Computed values

[LDA] Ir4Ni4Pd (space group I4/mmm) (remark: doubtful: it includes the strain energy of another functional's geometry): energy of mixing from Ir4Ni5 and Ir4Pd5 in the I4/mmm structure = 51.34 meV/atom